Within HSE06, Hf on Si's site near the interface of Hf0.5Zr0.5O2/SiO2 on Si(001) (site bound to 4 O in a-Hf0.5Zr0.5O2, 0.1 Å away from interface 2, the first between SiO2 and Hf0.5Zr0.5O2) (remark: one site in one model) is found to have a M_tot (spin) for charge state 0 of 0.00 Bohr magnetons, a length of the shortest bond formed by the Hf atom, with O, charge state 0 of 1.908 Å and an IAO-based partial atomic charge on Hf at total charge 0 of 1.59 e.

Within HSE06, a silicon vacancy close to the interface between a SiO2 overlayer and 4H-SiC(1-100) (5.5 Å inside the 4H-SiC as measured from interface 1, site with 4 bonds to C) (remark: one site in one model; the defect moves or rebonds away from this site) is found to have a M_tot (spin) for charge state 0 of 2 Bohr magnetons, a shortest C···C separation across the vacancy, charge state 0 of 1.55 Å and a largest atomic Hirshfeld spin population, on C, charge state 0 of 0.48 Bohr magnetons.

an In dangling bond (backed by two P and one O) with Si in place of the In near the interface of Al2O3 on In-terminated InP(001) (0.4 Å into the InP from interface 1, its upper cation-terminated (001) face against Al2O3) was studied in HSE06 (remark: one site in one model; the defect moves or rebonds away from this site), where its M_tot (spin) for charge state -2 equals 0.00 Bohr magnetons, its length of the shortest bond formed by the Si atom, with P, charge state -2 equals 2.416 Å and its IAO-based partial atomic charge on Si at total charge -2 equals 0.04 e.

a silicon vacancy near the interface of HfO2/SiO2 on the (110) surface of Si (6.5 Å inside the Si from Si/SiO2 interface 1 (top (110) face of Si), site with 4 bonds to Si) was studied in HSE06 (remark: one site in one model), where its M_tot (spin) for charge state -1 equals 1 Bohr magnetons, its shortest Si···Si separation across the vacancy, charge state -1 equals 2.60 Å and its largest atomic Hirshfeld spin population, on Si, charge state -1 equals 0.34 Bohr magnetons.

substitutional N on an O site with added H near the amorphous SiO2/amorphous InGaZnO4 interface (1.1 Å into the a-InGaZnO4 from interface 2) was studied in HSE06 (remark: one site in one model; the passivant doesn't stay bonded at the defect), where its M_tot (spin) for charge state +2 equals 0.00 Bohr magnetons.

Co_W–H_ad complex in free-standing monolayer 2H-WSe2 was studied in HSE06 (remark: such sites, shapes and spins missed their lab check), where its N_↑ − N_↓ (q = +1) equals 1 Bohr magnetons, its nearest-neighbour Co–Se distance in charge state +1 equals 2.32 Å, its atomic charge of Co by Bader partitioning, total charge +1 equals 0.51 e, its nearest-neighbour H–Se distance in charge state +1 equals 1.48 Å, its height of the H atom above the outermost atomic plane (q = +1) equals 1.20 Å and its atomic charge of H by Bader partitioning, total charge +1 equals -0.08 e.

the P_Ge–H complex near the Ge(001)/GeO2 interface (3.6 Å deep in Ge, measured from interface 1) was studied in HSE06 (remark: one site in one model; the passivant doesn't stay bonded at the defect), where its M_tot (spin) for charge state -1 equals 1 Bohr magnetons and its largest atomic Hirshfeld spin population, on Ge, charge state -1 equals 0.20 Bohr magnetons.

Within HSE06, a Si vacancy decorated with 4 H atoms near the interface of Si4O5N2 on Si(001) (1.0 Å deep in Si, measured from interface 1) (remark: one site in one model; the defect moves or rebonds away from this site) is found to have a M_tot (spin) for charge state +1 of 1 Bohr magnetons and a largest atomic Hirshfeld spin population, on Si, charge state +1 of 0.47 Bohr magnetons.

Within HSE06, the Ga_Si defect near the interface of Si3N4 with the polar faces of GaN (GaN(0001)/a-Si3N4, Ga face, interface 1, 2.6 Å into a-Si3N4, site coordinated by 4 N) (remark: one site in one model; the defect moves or rebonds away from this site) is found to have a M_tot (spin) for charge state -1 of 0.00 Bohr magnetons, a length of the shortest bond formed by the Ga atom, with N, charge state -1 of 1.770 Å and an IAO-based partial atomic charge on Ga at total charge -1 of 0.88 e.

Within HSE06, a regular Si-Si bond with added H and OH near the interface of SiO2 on Si0.5Ge0.5(001) strained to Si (within Si0.5Ge0.5, 1.6 Å from interface no. 1) (remark: one site in one model; its depth differs with its charge) is found to have a M_tot (spin) for charge state 0 of 0.00 Bohr magnetons.

Within HSE06+D3(BJ), an O vacancy in the interfacial region between an amorphous Al2O3 film and the SnO(001) substrate (0.8 Å from interface 2 in a-Al2O3, coordinated by 2 Al) (remark: one site in one model) is found to have a M_tot (spin) for charge state +1 of 1 Bohr magnetons, a shortest Al···Al separation across the vacancy, charge state +1 of 3.09 Å and a largest atomic Hirshfeld spin population, on Al, charge state +1 of 0.37 Bohr magnetons.

Within HSE06, substrate-free 1L 2H-MoS2 with one Zn adatom (remark: such sites, shapes and spins missed their lab check) is found to have a N_↑ − N_↓ (q = +1) of 1 Bohr magnetons, a nearest-neighbour Zn–S distance in charge state +1 of 2.55 Å, a height of the Zn atom above the outermost atomic plane (q = +1) of 1.78 Å, an atomic charge of Zn by Bader partitioning, total charge +1 of 0.67 e, a N_↑ − N_↓ (q = 0) of 0.0 Bohr magnetons and a nearest-neighbour Zn–S distance in charge state 0 of 3.91 Å.